Task: estimate the r²SCAN result for Ca2Co3Zn (R-3m).
Answer: electronic density of states near the Fermi level (within about 0.2 eV) 0.424 states/eV per atom, spin polarization near the Fermi level -16.80 % and highest spin moment of any atom 1.548 Bohr magnetons